DFT results

Mg<sub>6</sub>VZnO<sub>8</sub> (P4/mmm, no. 123), v<sub>O</sub><sup>0</sup> (next to 5 Mg and 1 Zn), 32-atom cell by HSEsol -> computed largest gap near E<sub>F</sub> 1.874 eV, computed HOMO-LUMO gap 1.874 eV, total magnetic moment per cell 6 μB, largest on-site spin moment 2.367 μB
(001)-oriented ZrRh<sub>8</sub>Sb<sub>2</sub> surface (Immm, no. 71), 6.1 Å film by HSEsol -> density of electronic states g(E) within roughly 0.2 eV on either side of the Fermi level 0.765 states/eV per atom
wakefieldite (YVO<sub>4</sub>), Ta<sub>Y</sub>, 1 in 6 by HSE06 -> computed largest gap near E<sub>F</sub> 2.729 eV, computed HOMO-LUMO gap 0.688 eV, total magnetic moment per cell 2 μB, largest on-site spin moment 0.899 μB [experimental value: undoped YVO4 (I41/amd): band gap 3.5 eV]
La<sub>4</sub>Al<sub>3</sub>InSe<sub>8</sub> (Cm, no. 8) by PET-OMat-S (machine-learned potential) -> E<sub>f</sub> -1.37 eV per atom
MnNiSTe (R3m, no. 160), two-dimensional (2D) nanosheet, 2 layers by rVV10 -> density of electronic states g(E) within roughly 0.2 eV on either side of the Fermi level 0.561 states/eV per atom, DOS spin polarization near E<sub>F</sub> 38.53 %, largest on-site spin moment 3.538 μB
(100)-oriented PbCdZn<sub>2</sub>Se<sub>4</sub> surface (I-4, no. 82), 15.3 Å film by r2SCAN+SOC -> ionization potential (IP) 5.41 eV
TiIrAu (C2/m), (100) surface, 17.4 Å film by optB88-vdW -> work function φ 4.67 eV
Rb2KNbO4 (I-42m), neutral H interstitial, 32-atom cell by r2SCAN -> maximum atomic displacement in the host lattice 1.732 Å
MgMnGe (P4/nmm) by r2SCAN+rVV10 -> computed band gap E<sub>g</sub> 0.00 eV
Rb<sub>3</sub>Na<sub>2</sub>AuSb<sub>2</sub> (R-3m, no. 166) by r2SCAN -> computed largest gap near E<sub>F</sub> 1.203 eV, computed HOMO-LUMO gap 1.203 eV
Sc<sub>3</sub>Se<sub>2</sub> (Pnma, no. 62), Zr<sub>Sc</sub> (site 2 of 3), 1 in 24 by HSE06 (remark: doubtful: it includes the strain energy of another functional's geometry) -> substitution energy E<sub>sub</sub> 0.34 eV
(10-10)-oriented Cd<sub>2</sub>HgO<sub>3</sub> surface (R-3m, no. 166), 5.9 Å film by SevenNet-l3i5 (machine-learned potential) -> surface formation energy 0.49 J m⁻²